[RPBE//r2SCAN+rVV10] otherwise H-covered Ge(110), reaction AlCl3(g) → AlCl2* + Cl* (dissociative adsorption) at two bonded surface atoms (bare Ge and bare Ge), 1.36 nm² cell (remark: not checked against measurements): adsorption energy of the reactant before it reacts (negative values mean binding) = -0.53 eV, reaction energy relative to the separated reactants = -0.29 eV
[RPBE//r2SCAN+rVV10] amorphous-phase AlOF, ligand transfer F* + GeCl4 → Cl* + GeFCl3, which hands Cl to a top Al atom (originally bonded to 4 F and 2 O), surface area of 1.39 nm² per cell (remark: not checked against measurements; one site of one small amorphous model; the starting site has a lower form): ΔE_ads before reaction (negative if bound) = 0.39 eV, reaction energy at infinite separation of both reactants and products = 0.53 eV, reaction energy from the separated reactants to the adsorbed products, before desorption = 0.52 eV, E_des(product) = 0.00 eV
[rev-vdW-DF2//r2SCAN+rVV10] β-Si3N4 (0001) surface with NH2 and NH densities of 6.0 and 6.0 nm⁻², respectively, reaction N-H* + CoCp(CO)2 → N-Co(CO)2* + CpH (first ligand exchange), A = 1.50 nm² per surface cell (remark: not checked against measurements): adsorption energy of the reactant before it reacts (negative values mean binding) = -0.47 eV, E_rxn (separated products vs. separated reactants) = 1.56 eV, reaction energy ΔE, separated reactants → separated products, at the most favorable site found = 1.52 eV, reaction energy from separated reactants to adsorbed products, before desorption = 1.22 eV, energy required to desorb the gaseous product = 0.33 eV
[r2SCAN+rVV10] hydroxylated monoclinic-phase ZrO2 (001), bridging OH site density 7.5 per nm², reaction O-H* + Ta(NMe2)5 → O-Ta(NMe2)4* + HNMe2 (first ligand exchange), A = 1.07 nm² per surface cell (remark: not checked against measurements): adsorption energy of the reactant before it reacts (negative values mean binding) = -1.18 eV, E_rxn (separated products vs. separated reactants) = -0.65 eV, reaction energy ΔE, separated reactants → separated products, at the most favorable site found = -1.72 eV, reaction energy from separated reactants to adsorbed products, before desorption = -1.67 eV, energy required to desorb the gaseous product = 1.02 eV